With r2SCAN, we obtain for a pair made of an Al dopant on a Zr site and a Ca dopant on a Zr site in monoclinic ZrO₂ in P2₁/c (charge -3, atom: O with 1 Al at 1.83 Å, 1 Zr at 2.02 Å and 1 Ca at 2.33 Å, 1.8 Å from the defect) an O Bader charge q (ground state) of -1.44 e and a change in O Bader charge relative to the perfect crystal of -0.14 e.

With r²SCAN on r²SCAN+rVV10 geometries, we obtain for an O atom (in C9H21O3Ti; bonded to C and Ti; one of 2 alike) of the adsorbed product of the step O-H* + Ti(OiPr)4 → O-Ti(OiPr)3* + iPrOH on hydroxylated monoclinic (1̄11) HfO₂ with surface densities of 2.3 × 10¹⁴ cm⁻² terminal OH, 2.3 × 10¹⁴ cm⁻² bridging OH and 2.3 × 10¹⁴ cm⁻² H₂O (coverage 0.76 per nm²) (remark: the product may have lower forms) a ground-state QTAIM charge of O of -1.11 e, a net Bader charge of the core-ionized oxygen atom, core-hole charge included of -0.69 e, a core-hole-induced increase in the adsorbate's Bader electron count (overestimates CT) of 0.22 and a full span of initial-state O 1s XPS shifts within the set of like atoms (highest − lowest) of 0.07 eV.

Calculations on a surface O atom (bonded to 5 La; 3.4 Å below the adsorbate-free surface's top heavy atom) beside the adsorbed product of the step O-H* + O-AlMe2* → (O)2AlMe* + CH4 (earlier: AlMe3 monomer binds at O-H and loses Me as CH4) on hydroxyl-terminated hexagonal La₂O₃(0001) with a surface OH density of 10.0 nm⁻² (coverage 0.83 per nm²) with r²SCAN on r²SCAN+rVV10 geometries (remark: one of several forms of this termination; the surface is metastable, as it has a lower form; the product may have lower forms) yield a ground-state QTAIM charge of O of -1.39 e.